CaTiO3 [R3c] by PBEsol -> enthalpy of formation -3.3 eV per atom [measured: CaTiO3 (perovskite, Pnma): formation enthalpy = -1661 kJ/mol (298.15 K)]
SrIrRhS6 [P312] by HSE06 -> enthalpy of formation -0.5 eV per atom
TiVN [P4/mmm] by SCAN+rVV10 -> enthalpy of formation -1.3 eV per atom
Ti2PdCu [P4/mmm] by PBEsol -> enthalpy of formation -0.3 eV per atom